Simulation summary

amorphous Si2N2O, one H2 molecule, at one cell's bottleneck, in a ring of 5 Si and 5 N atoms, centred 2.09 Å from the nearest atom of the undisturbed glass, closest contact H to O 2.21 Å by transition-state theory on r2SCAN+rVV10 (remark: not checked against measurements; a learned potential made the glass; uncertain by an order of magnitude or more; a real film may be far more permeable) -> log10 of the permeability in mol/(m s Pa) (that cell's, dilute gas, 25 °C) -35.0, log10 of the permeability in mol/(m s Pa) (that cell's, dilute gas, 200 °C) -27.1, log10 of the permeability in mol/(m s Pa) (that cell's, dilute gas, 400 °C) -23.1, log10 of the permeability in mol/(m s Pa) (that cell's, dilute gas, 900 °C) -19.0
ZnInGaO4 in R3m, Ca on Ga's site by DD-RSH-CAM (remark: a lower state may be missing; the carriers may be the host's own; a charge may not be stable; a further charge may be stable; this method missed its lab check) -> highest stable charge 1 e
wurtzite AlN with Sr on 8.33% of the cation sites and Si on 8.33% of the cation sites, stress-free, one quasi-random Al40Sr4Si4N48 cell by PBEsol -> longitudinal sound speed along c at open circuit 9.75 km/s
pristine TiN (100) facet, surface Ti atom (bonded to 5 N, and to C of the adsorbate; 0.1 Å above the adsorbate-free surface's top heavy atom) beside intact adsorbed pyridine, coverage = 0.86/nm2 by PBEsol ΔSCF on r2SCAN+rVV10 geometries (remark: its lab check passed, but had no case like this; its calibration, in a metal, may not carry over) -> core-level Ti 2p3/2 binding energy (from the Fermi level, calibrated to one measured line) 454.92 eV